Calculated properties

Task: estimate the RPA+ on HSE06's orbitals result for Cl_i migration in θ-aluminium oxide (charge state +1) (remark: this method missed its lab check).
Answer: activation energy for migration along [0 1 0] 0.27 eV

Task: estimate the HSE06 result for S migration by the vacancy mechanism in TiO2 (I41/amd) (anatase, on O's site, paired with a vacancy of O, charge +2).
Answer: barrier to long-range migration in three dimensions 2.00 eV

Q: What does HSE06 give for He migration by the interstitial mechanism in SnO2 (P42/mnm) (rutile, charge 0)?
A: The migration barrier Em in the [0 0 1] direction is 0.10 eV.

Task: estimate the CCSD(T) embedded in RPA+ result for O_i migration in zinc-blende gallium monophosphide (charge state 0) (remark: The region's orbitals weren't clearly set apart from the rest in both structures, so the two regions may not be alike).
Answer: E_mig for diffusion in three dimensions 2.39 eV

Q: What does r2SCAN give for Cl_i migration in wurtzite gallium mononitride (charge state +1) (remark: this method missed its lab check)?
A: The E_mig for diffusion in three dimensions is 1.03 eV.

Task: estimate the RPA+ on r²SCAN's orbitals result for Hf migration by the vacancy mechanism in HfO2 (polar orthorhombic, charge -4) (remark: not checked against measurements).
Answer: 1NN hop barrier (d = 3.41 Å) 2.97 eV

Task: estimate the RPA+ on HSE06's orbitals result for W_i migration in rutile germanium oxide (charge state +6) (remark: r2SCAN's barrier changed by -0.87 eV from the smaller supercell to the larger, so it may not be converged in the cell's size; In r2SCAN a form with the displaced host atom further from the guest, or the host further rearranged, lies up to 0.9 eV below the lowest compact form; this method missed its lab check).
Answer: activation energy for migration along [0 0 1] 1.81 eV

Q: What does RPA+ on HSE06's orbitals give for H_i migration in diamond-cubic carbon (charge state -1)?
A: The E_mig for diffusion in three dimensions is 2.30 eV.

Task: estimate the HSE06 result for Al_i migration in zinc-blende ZnS (charge state +3) (remark: In r2SCAN a form with the displaced host atom further from the guest, or the host further rearranged, lies up to 0.3 eV below the lowest compact form; this method missed its lab check).
Answer: E_mig for diffusion in three dimensions 1.72 eV

Task: estimate the r²SCAN+rVV10 on a learned potential's paths result for Se_i migration in rock-salt barium monoselenide (path: the easiest).
Answer: diffusion energy barrier 0.01 eV

Q: What does r2SCAN give for Au_i migration in zinc-blende cadmium(II) telluride (charge state +1)?
A: The barrier to long-range migration in three dimensions is 0.49 eV.

Task: estimate the r2SCAN result for N_i migration in zircon-type ZrSiO4 (charge state +3).
Answer: barrier to long-range migration in three dimensions 2.53 eV

Task: estimate the HSE06 on a learned potential's paths result for Mg vacancy diffusion in ordered inverse spinel dimagnesium titanate (ion charge: 2, path: the easiest).
Answer: diffusion energy barrier 0.80 eV

Q: What does RPA+ on r²SCAN's orbitals give for diffusion of B-site Si via B vacancies in zinc-blende boron nitride (charge state -2) (remark: this method missed its lab check)?
A: The E_mig for diffusion in three dimensions is 3.90 eV.

Q: What does HSE06 give for H_i migration in rhombohedral lanthanum aluminum oxide (charge state +1)?
A: The barrier to long-range migration in three dimensions is 0.23 eV.

Task: estimate the RPA+ on HSE06's orbitals result for Cu_i migration in monoclinic zirconium oxide (charge state +1) (remark: this method missed its lab check).
Answer: Em in the (1 0 0) plane 1.86 eV

Task: estimate the CCSD(T) embedded in RPA+ result for H_i migration in wurtzite beryllium monoxide (charge state -1) (remark: this method missed its lab check).
Answer: Em in the (0 0 1) plane 1.42 eV

Task: estimate the HSE06 on a learned potential's paths result for Ag vacancy diffusion in Ag2K2GeS4 (Fddd, no. 70) (ion charge: 1, path: the easiest).
Answer: diffusion energy barrier 0.79 eV

Q: What does HSE06 give for Cl_i migration in bixbyite yttrium(III) oxide (charge state -1) (remark: this method missed its lab check)?
A: The E_mig for diffusion in three dimensions is 1.97 eV.

Q: What does RPA+ on HSE06's orbitals give for Fe_i migration in bixbyite scandium(III) oxide (charge state +1, unpaired electrons: 3) (remark: this method missed its lab check)?
A: The E_mig for diffusion in three dimensions is 1.33 eV.

Task: estimate the RPA+ on r²SCAN's orbitals result for As_i migration in β-trisilicon tetranitride (charge state -1) (remark: this method missed its lab check).
Answer: activation energy for migration along [0 0 1] 0.36 eV

Task: estimate the r2SCAN result for Al_i migration in 4H-carborundum (charge state +1).
Answer: Em in the (0 0 1) plane 1.25 eV and upper limit of the migration energy for three-dimensional diffusion 1.52 eV

Q: What does r2SCAN give for Ge_i migration in hexagonal lanthanum(III) oxide (charge state 0) (remark: The lowest form's or the saddle's largest moves, in the smaller cell and then in HSE06, add up to over 0.8 Å, so HSE06's value is less sure)?
A: The Em in the (0 0 1) plane is 0.94 eV and the upper limit of the migration energy for three-dimensional diffusion is 1.48 eV.

Q: What does r²SCAN on a learned potential's paths give for Sr_i migration in Sr3LaC2N4F5 (Cm, no. 8) (ion charge: 2, path: the easiest)?
A: The diffusion energy barrier is 1.00 eV.